1. amorphous InGaZnO4, In atom (bonded to 6 O; 2.97 Å from the defect) at interstitial H (charge -1; as H on metal; nearest metals Ga at 1.6 Å, Zn at 1.8 Å, Ga at 2.9 Å, In at 3.0 Å and Ga at 3.2 Å): HSE06 on r2SCAN geometries (remark: such values missed their lab check, which had only other elements; a learned potential made the glass; usually not the lowest form at this charge) quadrupole coupling C_Q of ¹¹⁵In 111 MHz
2. dried a-SiO$_{2}$ with strained, exposed Si sites and 1.4 free OH/nm², reaction HfCp(NMe2)3 → Hf(C5H5)(NMe2)2* + NMe2* (opening one of the surface's Si-O bonds; HfCp(NMe2)3 = (cyclopentadienyl)tris(dimethylamido)hafnium), A = 1.45 nm², P = 10 Pa: transition-state theory on ωB97M-V//r2SCAN+rVV10 (remark: r2SCAN+rVV10 missed its lab check on sticking probabilities; a lower path may exist; an unconfirmed saddle; one patch of a glass that a learned potential made; the adsorbed molecule has a nearly broken bond; the slab has a lower form; with estimated vibrations) log10 of the net rate per site in s⁻¹, ignoring competing reactions (150 °C) 1.4, log10 of the net rate per site in s⁻¹, ignoring competing reactions (250 °C) 3.9, log10 of the net rate per site in s⁻¹, ignoring competing reactions (350 °C) 4.0, log10 of the net rate per site in s⁻¹, ignoring competing reactions (450 °C) 4.0